Calculated properties

Q: What does DFT (r2SCAN) give for a neutral tin vacancy defect (Vac_{Sn}) (next to 3 Ge and 1 Sn) in Sn2GeSi in P-6m2, No. 187 (32-atom cell)?
A: The mean outward NN displacement Δr around the defect is -0.195 angstrom and the maximum atomic displacement in the host lattice is 0.345 angstrom.

Task: estimate the MACE-MPA-0+D3(BJ) (machine-learned potential) result for Mg3ZnGe2Si2O12 in P1, No. 1.
Answer: mean atomic volume 10.7 Å³ per atom

Task: estimate the PET-OMat-S (machine-learned potential) result for Zr4WGe3 in I4/mcm, No. 140.
Answer: C44 34.20 GPa, highest zone-center phonon frequency of the computed cell 266.0 cm-1, Hill-averaged Poisson ratio 0.309, longitudinal wave velocity of the polycrystalline aggregate 5.099 km/s, transverse sound velocity v_t of the polycrystalline aggregate 2.681 km/s and Debye temperature from elastic constants 337.0 K

Q: What does DFT (PBEsol) give for Mg substituting for Si in C54 TiSi2 in Fddd (1 in 24)?
A: The energy of substitution is 1.89 eV.

Q: What does PBEsol+DMFT give for HfCrRuAl in F-43m?
A: The theoretical bandgap energy is 0.35 eV.

Task: estimate the OFR2 result for La3Rh9P2 in P-3m1.
Answer: electronic density of states near the Fermi level (within about 0.4 eV) 0.620 states/eV per atom

Task: estimate the DFT (r2SCAN) result for the Sc4RhInGa2 (10-10) surface in R-3m, No. 166 (6.8 Å film).
Answer: theoretical bandgap energy 0.00 eV

Q: What does hybrid DFT (HSE06) give for the VHfTaC3 (110) surface in I4mm, No. 107 (6.6 Å film)?
A: The workfunction is 3.40 eV.